First-principles data

Task: estimate the LAK on r²SCAN geometries result for an O atom (bonded to 2 In and 1 Ga; 3.50 Å from the defect) at an O vacancy holding one H (charge -1; as H on metal; the missing O was bonded to 2 In and 1 Ga; nearest metals In at 1.6 Å, Ga at 1.8 Å, In at 2.5 Å, Ga at 3.1 Å and Ga at 3.3 Å) in amorphous indium gallium oxide with an atomic In:Ga ratio of 1:2 (remark: such values missed their lab check; a learned potential made the glass; metals trap two of the electrons, and in HSE06 such forms are almost never as stable as charge +1).
Answer: nuclear quadrupole coupling constant C_Q of ¹⁷O 4.87 MHz

Task: estimate the HSE06 on r²SCAN geometries result for an O atom (bonded to 2 In and 2 Zn; 3.21 Å from the defect) at interstitial H (charge -1; as H on metal; nearest metals Zn at 1.7 Å, Zn at 1.8 Å, In at 2.9 Å, Zn at 3.0 Å and Zn at 3.2 Å) in amorphous indium zinc oxide with an atomic In:Zn ratio of 1:2 (remark: such values missed their lab check; a learned potential made the glass; usually not the lowest form at this charge).
Answer: nuclear quadrupole coupling constant C_Q of ¹⁷O 1.24 MHz

Task: estimate the LAK on r²SCAN geometries result for an O atom (bonded to 2 Ga and 1 Zn; 3.19 Å from the defect) at an O vacancy (charge 0; the missing O was bonded to 3 Ga; nearest metals Ga at 1.4 Å, Ga at 1.7 Å, Ga at 2.4 Å, Ga at 3.5 Å and In at 3.6 Å) in a-InGaZnO (In:Ga:Zn = 1:4:1) (remark: such values missed their lab check; a learned potential made the glass).
Answer: nuclear quadrupole coupling constant C_Q of ¹⁷O -4.82 MHz

Q: What does LAK on r²SCAN geometries give for an O atom (neighbours Ga at 1.89 Å (which has 3 O), Zn at 1.91 Å (4 O), Zn at 2.01 Å (4 O); 3.41 Å from the defect) at an O vacancy holding one H (charge -1; as H on metal; the missing O was bonded to 1 Ga and 3 Zn; nearest metals Ga at 1.7 Å, Zn at 1.9 Å, Zn at 2.1 Å, Zn at 2.3 Å and Ga at 3.5 Å) in amorphous gallium zinc oxide with an atomic Ga:Zn ratio of 1:2 (remark: such values missed their lab check; a learned potential made the glass; metals trap two of the electrons, and in HSE06 such forms are almost never as stable as charge +1)?
A: The nuclear quadrupole coupling constant C_Q of ¹⁷O is 3.98 MHz and the η (EFG) is 0.80.

Q: What does LAK on r²SCAN geometries give for an O atom (bonded to 2 In and 1 Ga; 3.22 Å from the defect) at interstitial H (charge +1; as a hydroxyl; nearest metals Ga at 2.4 Å, Ga at 2.6 Å, Ga at 2.6 Å, In at 2.6 Å and In at 2.9 Å) in a-InGaZnO (In:Ga:Zn = 3:2:1) (remark: such values missed their lab check; a learned potential made the glass)?
A: The nuclear quadrupole coupling constant C_Q of ¹⁷O is 4.48 MHz.

Q: What does HSE06 on r²SCAN geometries give for an O atom (bonded to 3 Ga; 2.42 Å from the defect) at an O vacancy (charge +2; the missing O was bonded to 3 Ga; nearest metals Ga at 2.1 Å, Ga at 2.1 Å, Ga at 2.2 Å, Ga at 3.1 Å and Ga at 3.1 Å) in amorphous form of Ga2O3 (remark: such values missed their lab check; a learned potential made the glass; the sign means little, as η is near 1)?
A: The nuclear quadrupole coupling constant C_Q of ¹⁷O is 5.27 MHz.

Q: What does LAK on r²SCAN geometries give for an O atom (bonded to 3 In and 1 Ga; 3.32 Å from the defect) at an O vacancy holding two H (charge +2; as one H on metal and a hydroxyl; the missing O was bonded to 2 In and 2 Ga; nearest metals Ga at 1.9 Å, In at 2.2 Å, In at 2.3 Å, Ga at 3.3 Å and Ga at 3.5 Å) in amorphous indium gallium oxide with an atomic In:Ga ratio of 2:1 (remark: such values missed their lab check; a learned potential made the glass; the sign means little, as η is near 1)?
A: The nuclear quadrupole coupling constant C_Q of ¹⁷O is 1.82 MHz.

Task: estimate the r²SCAN with semicore states result for an O atom (bonded to 4 In at 2.13 to 2.24 Å) in a-InGaZnO (In:Ga:Zn = 10:1:1) (defect-free quenched configuration #5) (remark: such values missed their lab check; a learned potential made the glass).
Answer: nuclear quadrupole coupling constant C_Q of ¹⁷O -2.22 MHz

Task: estimate the LAK on r²SCAN geometries result for an O atom (bonded to 1 In, 1 Ga and 1 Zn; 3.77 Å from the defect) at an O vacancy holding one H (charge -1; as H on metal; the missing O was bonded to 3 In; nearest metals In at 1.7 Å, In at 1.7 Å, In at 2.2 Å, Zn at 3.1 Å and Zn at 3.3 Å) in a-InGaZnO4 at a low density of 4.75 g/cm³ (remark: such values missed their lab check; a learned potential made the glass; it may ionize in a larger cell; metals trap two of the electrons, and in HSE06 such forms are almost never as stable as charge +1).
Answer: nuclear quadrupole coupling constant C_Q of ¹⁷O 5.64 MHz

Q: What does HSE06 on r²SCAN geometries give for an O atom (bonded to 1 In and 2 Zn; 3.12 Å from the defect) at an O vacancy holding one H (charge +1; as H on metal; the missing O was bonded to 1 In and 3 Zn; nearest metals In at 2.0 Å, Zn at 2.1 Å, Zn at 2.3 Å, Zn at 3.1 Å and Zn at 3.2 Å) in amorphous indium zinc oxide with an atomic In:Zn ratio of 1:5 (remark: such values missed their lab check; a learned potential made the glass)?
A: The nuclear quadrupole coupling constant C_Q of ¹⁷O is 4.40 MHz.

Task: estimate the r2SCAN meta-GGA result for an O atom (bonded to 3 In and 1 Zn; 3.88 Å from the defect) at interstitial H (charge -1; as H on metal; nearest metals Zn at 1.6 Å, Zn at 1.7 Å, In at 2.9 Å, In at 3.3 Å and Zn at 3.6 Å) in amorphous indium zinc oxide with an atomic In:Zn ratio of 2:1 (remark: such values missed their lab check; a learned potential made the glass; usually not the lowest form at this charge; includes a lasting rearrangement of the glass).
Answer: nuclear quadrupole coupling constant C_Q of ¹⁷O 1.81 MHz and η (EFG) 0.64

Q: What does HSE06 on r²SCAN geometries give for an O atom (bonded to 4 Zn; 3.81 Å from the defect) at interstitial H (charge -1; as a hydroxyl; nearest metals Zn at 2.3 Å, Zn at 2.5 Å, Zn at 2.8 Å, Zn at 3.0 Å and Zn at 3.4 Å) in amorphous gallium zinc oxide with an atomic Ga:Zn ratio of 1:5 (remark: such values missed their lab check; a learned potential made the glass; metals trap two of the electrons, and in HSE06 such forms are almost never as stable as charge +1; includes a lasting rearrangement of the glass)?
A: The nuclear quadrupole coupling constant C_Q of ¹⁷O is 5.32 MHz.

Q: What does LAK on r²SCAN geometries give for an O atom (bonded to 3 In; 2.52 Å from the defect) at an O vacancy with one H 2.1 Å away (charge -1; as H on metal; the missing O was bonded to 3 In; the metals nearest to the vacant site are In at 1.6 Å, In at 1.8 Å, In at 2.1 Å, In at 3.6 Å and In at 3.8 Å) in amorphous form of In2O3 (remark: such values missed their lab check; a learned potential made the glass; it may ionize in a larger cell; metals trap two of the electrons, and in HSE06 such forms are almost never as stable as charge +1)?
A: The nuclear quadrupole coupling constant C_Q of ¹⁷O is 4.83 MHz.

Q: What does r²SCAN with semicore states give for an O atom (bonded to 2 Ga and 1 Zn at 1.81 to 2.00 Å) in amorphous gallium zinc oxide with an atomic Ga:Zn ratio of 1:1 (defect-free quenched configuration #4) (remark: such values missed their lab check; a learned potential made the glass)?
A: The nuclear quadrupole coupling constant C_Q of ¹⁷O is 5.18 MHz.

Task: estimate the r²SCAN with semicore states result for an O atom (bonded to 1 In and 2 Zn at 1.87 to 2.04 Å) in amorphous In-Zn oxide (In:Zn = 1:1) (defect-free, quenched sample 7) (remark: such values missed their lab check; a learned potential made the glass).
Answer: nuclear quadrupole coupling constant C_Q of ¹⁷O 3.49 MHz

Q: What does HSE06 on r²SCAN geometries give for an O atom (neighbours Ga at 1.91 Å (which has 4 O), Ga at 1.97 Å (4 O), Ga at 2.09 Å (5 O), Zn at 2.25 Å (4 O); 2.0 Å from the defect) at an O vacancy (charge +2; the missing O was bonded to 2 Ga and 1 Zn; nearest metals Zn at 1.9 Å, Ga at 1.9 Å, Ga at 3.0 Å, Zn at 3.3 Å and Ga at 3.5 Å) in amorphous gallium zinc oxide with an atomic Ga:Zn ratio of 2:1 (remark: such values missed their lab check; a learned potential made the glass)?
A: The nuclear quadrupole coupling constant C_Q of ¹⁷O is -3.07 MHz and the η (EFG) is 0.34.

Task: estimate the r2SCAN meta-GGA result for an O atom (bonded to 1 Ga and 3 Zn; 3.22 Å from the defect) at interstitial H (charge -1; as a hydroxyl; nearest metals Zn at 2.4 Å, Zn at 2.5 Å, In at 2.6 Å, Ga at 2.9 Å and Ga at 3.3 Å) in amorphous In-Ga-Zn oxide (In:Ga:Zn = 2:3:1) (remark: such values missed their lab check; a learned potential made the glass; metals trap two of the electrons, and in HSE06 such forms are almost never as stable as charge +1; includes a lasting rearrangement of the glass).
Answer: nuclear quadrupole coupling constant C_Q of ¹⁷O 3.02 MHz and η (EFG) 0.55

Task: estimate the r2SCAN meta-GGA result for an O atom (bonded to 3 Ga; 3.58 Å from the defect) at an O vacancy (charge 0; the missing O was bonded to 3 Ga; nearest metals Ga at 1.5 Å, Ga at 1.8 Å, Ga at 2.4 Å, Ga at 2.9 Å and In at 3.6 Å) in amorphous indium gallium oxide with an atomic In:Ga ratio of 1:5 (remark: such values missed their lab check; a learned potential made the glass).
Answer: nuclear quadrupole coupling constant C_Q of ¹⁷O 4.68 MHz and η (EFG) 0.41

Q: What does LAK on r²SCAN geometries give for an O atom (bonded to 1 In and 3 Zn at 1.90 to 2.19 Å) in amorphous In-Ga-Zn oxide (In:Ga:Zn = 2:1:3) (defect-free, quenched sample 5) (remark: such values missed their lab check; a learned potential made the glass)?
A: The nuclear quadrupole coupling constant C_Q of ¹⁷O is 3.56 MHz.

Task: estimate the HSE06 on r²SCAN geometries result for an O atom (bonded to 3 Ga; 3.18 Å from the defect) at an O vacancy (charge +2; the missing O was bonded to 3 Ga; nearest metals Ga at 1.9 Å, Ga at 2.2 Å, Ga at 2.3 Å, Ga at 3.0 Å and Ga at 3.5 Å) in amorphous gallium zinc oxide with an atomic Ga:Zn ratio of 5:1 (remark: such values missed their lab check; a learned potential made the glass).
Answer: nuclear quadrupole coupling constant C_Q of ¹⁷O 6.49 MHz

Task: estimate the r²SCAN with semicore states result for an O atom (bonded to 1 In and 2 Ga at 1.81 to 2.17 Å) in a-InGaZnO (In:Ga:Zn = 3:1:1) (defect-free quenched configuration #7) (remark: such values missed their lab check; a learned potential made the glass).
Answer: nuclear quadrupole coupling constant C_Q of ¹⁷O 4.82 MHz

Task: estimate the HSE06 on r²SCAN geometries result for an O atom (bonded to 4 In; to 3 In without the defect; 3.10 Å from the defect) at an O vacancy (charge 0; the missing O was bonded to 2 In and 1 Ga; nearest metals Ga at 1.6 Å, In at 2.0 Å, In at 2.3 Å, In at 3.6 Å and In at 3.7 Å) in amorphous indium gallium oxide with an atomic In:Ga ratio of 1:1 (remark: such values missed their lab check; a learned potential made the glass).
Answer: nuclear quadrupole coupling constant C_Q of ¹⁷O 3.69 MHz

Task: estimate the HSE06 on r²SCAN geometries result for an O atom (bonded to 3 In and 1 Ga; 3.46 Å from the defect) at interstitial H (charge -1; as H on metal; nearest metals In at 1.9 Å, In at 1.9 Å, In at 2.4 Å, In at 3.1 Å and In at 3.2 Å) in amorphous In-Ga oxide (In:Ga = 3:1) (remark: such values missed their lab check; a learned potential made the glass; usually not the lowest form at this charge; the sign means little, as η is near 1).
Answer: nuclear quadrupole coupling constant C_Q of ¹⁷O -1.07 MHz

Q: What does r2SCAN meta-GGA give for an O atom (bonded to 2 In and 2 Zn; 3.25 Å from the defect) at an O vacancy (charge +2; the missing O was bonded to 2 In and 2 Zn; nearest metals Zn at 2.2 Å, In at 2.2 Å, Zn at 2.6 Å, In at 2.6 Å and Ga at 3.3 Å) in a-InGaZnO (In:Ga:Zn = 5:1:6) (remark: such values missed their lab check; a learned potential made the glass)?
A: The nuclear quadrupole coupling constant C_Q of ¹⁷O is 2.06 MHz and the η (EFG) is 0.31.